Task: estimate the HSE06-D3(BJ) on r2SCAN+rVV10 geometries result for one HF molecule on free-standing graphene with a trivacancy (remark: r2SCAN+rVV10 missed its lab check on the few such cases measured; bonds of the sheet break open; one such state, which may not be the lowest).
Answer: energy relative to the free gas (dissociated and chemisorbed) -2.23 eV